Simulation summary

Task: estimate the r2SCAN molecular dynamics result for the recoil ejection of C from the surface of pristine TiC(100) (individual trajectory of carbon recoiling perpendicularly outward from the very top of the slab, initial kinetic energy 9.722 eV, 5 C–Ti bonds to the surface, 0 K, 0.75 nm² cell).
Answer: displacement of C along the outward surface normal after 4.38 fs 0.54 Å, displacement of C along the outward surface normal after 9.17 fs 1.07 Å, displacement of C along the outward surface normal after 13.88 fs 1.51 Å, displacement of C along the outward surface normal after 20.71 fs 2.04 Å, displacement of C along the outward surface normal after 28.97 fs 2.58 Å and displacement of C along the outward surface normal after 37.34 fs 3.02 Å